Simulation summary

Calculations on the gas-phase ion-pair formation e⁻ + PdH(acac) → PdH⁺ + acac⁻ + e⁻ (acac: acetylacetonato) with B2GP-PLYP-D3(BJ)//ωB97X-D3(BJ) (remark: not checked against measurements) yield an E_th (thermochemical, 0 K) of 8.51 eV.

With ωB97M-V//ωB97X-D3(BJ), we obtain for the dissociative (e,2e) reaction of gas-phase MoHCl4 leading to neutral MoCl4 and the H⁺ ion (remark: not checked against measurements) an E_th (thermochemical, 0 K) of 14.69 eV.

With r2SCAN-D4//ωB97X-D3(BJ), we obtain for the dissociative (e,2e) reaction of gas-phase SnCl4(PH3) leading to neutral SnCl3(PH3) and the Cl⁺ ion (remark: not checked against measurements) an E_th (thermochemical, 0 K) of 16.39 eV.

With r2SCAN-D4//ωB97X-D3(BJ), we obtain for the gas-phase dissociative ionization e⁻ + ZnMeCl → ZnCl + CH3⁺ + 2 e⁻ (remark: not checked against measurements) an E_th (thermochemical, 0 K) of 13.16 eV.

Calculations on dissociative electron ionisation of an isolated GeH2F molecule into GeHF⁺, atomic hydrogen and 2 outgoing electrons with ωB97M-V//ωB97X-D3(BJ) (remark: not checked against measurements) yield an E_th (thermochemical, 0 K) of 11.50 eV.

Calculations on the gas-phase dissociative ionization e⁻ + Se(OH)(OEt) → Se(OH) + OEt⁺ (rearranged) + 2 e⁻ with r2SCAN-D4//ωB97X-D3(BJ) (remark: not checked against measurements) yield an E_th (thermochemical, 0 K) of 8.69 eV.

Calculations on the gas-phase dissociative electron attachment e⁻ + TaCl4(OtBu) → TaCl3(OtBu)⁻ + Cl with r2SCAN-D4//ωB97X-D3(BJ) (remark: not checked against measurements) yield an E_th (thermochemical, 0 K) of 2.68 eV.

With B2GP-PLYP-D3(BJ)//ωB97X-D3(BJ), we obtain for the process FeS(g) + e⁻ → Fe(g) + S⁺(g) + 2e⁻ (remark: not checked against measurements) an E_th (thermochemical, 0 K) of 13.11 eV.

With ωB97M-V//ωB97X-D3(BJ), we obtain for the gas-phase dissociative ionization e⁻ + PMe2(NHtBu) → PMe(NHtBu)⁺ + CH3 + 2 e⁻ (remark: not checked against measurements) an E_th (thermochemical, 0 K) of 9.07 eV.

Calculations on the dissociative (e,2e) reaction of gas-phase WOCl4 leading to neutral WCl4 and the O⁺ ion with CCSD(T)//ωB97X-D3(BJ) (remark: not checked against measurements; some of this molecule's thresholds have a large triples correction) yield an E_th (thermochemical, 0 K) of 19.70 eV.

Calculations on the gas-phase dissociative ionization e⁻ + Mo(NtBu)(NH2) → Mo(NtBu)⁺ + NH2 + 2 e⁻ with PBE0-D3(BJ)//ωB97X-D3(BJ) (remark: not checked against measurements) yield an E_th (thermochemical, 0 K) of 9.85 eV.

With CCSD(T)//ωB97X-D3(BJ), we obtain for the gas-phase dissociative ionization e⁻ + SnMe3F → SnMe3⁺ + F + 2 e⁻ (remark: not checked against measurements) an E_th (thermochemical, 0 K) of 11.75 eV.

With B2GP-PLYP-D3(BJ)//ωB97X-D3(BJ), we obtain for the gas-phase dissociative ionization e⁻ + PH2Ph → PHPh + H⁺ + 2 e⁻ (remark: not checked against measurements) an E_th (thermochemical, 0 K) of 16.81 eV.

With ωB97M-V//ωB97X-D3(BJ), we obtain for the gas-phase dissociative electron attachment e⁻ + RuBr → Ru + Br⁻ (remark: not checked against measurements; includes a large, rough spin-orbit shift; an atom's spin-orbit lowering may be too small) an E_th (thermochemical, 0 K) of 0.16 eV.

Calculations on the gas-phase dissociative electron attachment e⁻ + AsH2(NMe2) → AsH2⁻ + NMe2 with ωB97M-V//ωB97X-D3(BJ) (remark: not checked against measurements) yield an E_th (thermochemical, 0 K) of 1.06 eV.

Calculations on the gas-phase dissociative electron attachment e⁻ + AlMe3(C2H4) → AlMe2(C2H4)⁻ + CH3 with ωB97M-V//ωB97X-D3(BJ) (remark: not checked against measurements) yield an E_th (thermochemical, 0 K) of 1.46 eV.

Calculations on the gas-phase dissociative electron attachment e⁻ + NsBu2 → CH3CHNCH(CH3)CH2CH3 + C2H5⁻ (parent molecule: di-sec-butylaminyl radical) with PBE0-D3(BJ)//ωB97X-D3(BJ) (remark: not checked against measurements) yield an E_th (thermochemical, 0 K) of 1.22 eV.

Calculations on the gas-phase ion-pair formation e⁻ + PO(OH)2 → P(OH)2⁺ + O⁻ + e⁻ with PBE0-D3(BJ)//ωB97X-D3(BJ) (remark: not checked against measurements) yield an E_th (thermochemical, 0 K) of 11.23 eV.

With r2SCAN-D4//ωB97X-D3(BJ), we obtain for the gas-phase dissociative ionization e⁻ + SiHCl → SiCl⁺ + H + 2 e⁻ (remark: not checked against measurements) an E_th (thermochemical, 0 K) of 10.44 eV.

With ωB97M-V//ωB97X-D3(BJ), we obtain for the gas-phase dissociative electron attachment e⁻ + MoCp(NH2) → Mo(NH2) + Cp⁻ (remark: not checked against measurements; a structure keeps a stray imaginary mode) an E_th (thermochemical, 0 K) of 2.08 eV.

Calculations on the gas-phase ion-pair formation e⁻ + AsOI2 → AsI2⁺ + O⁻ + e⁻ with B2GP-PLYP-D3(BJ)//ωB97X-D3(BJ) (remark: not checked against measurements) yield an E_th (thermochemical, 0 K) of 9.95 eV.

With r2SCAN-D4//ωB97X-D3(BJ), we obtain for the gas-phase ion-pair formation e⁻ + MoCpBr2 → MoBr2⁻ + Cp⁺ + e⁻ (remark: not checked against measurements) an E_th (thermochemical, 0 K) of 9.37 eV.

With CCSD(T)//ωB97X-D3(BJ), we obtain for the gas-phase dissociative ionization e⁻ + SiHEt → SiEt⁺ + H + 2 e⁻ (remark: not checked against measurements) an E_th (thermochemical, 0 K) of 10.01 eV.

With ωB97M-V//ωB97X-D3(BJ), we obtain for the gas-phase dissociative ionization e⁻ + CF3NO → CF2NO + F⁺ + 2 e⁻ (parent molecule: trifluoronitrosomethane) an E_th (thermochemical, 0 K) of 21.72 eV.